Calculated properties

Cu2BeGeS4 (I-4), temperature: 300
functional: DFT (r2SCAN)
lattice thermal conductivity along c at 300 K by the Boltzmann equation in r2SCAN: 8.31 W/(m K)

GeSiO4 (Cmmm), temperature: 300
functional: DFT (r2SCAN)
lattice thermal conductivity along c at 300 K by the Boltzmann equation in r2SCAN: 68.69 W/(m K)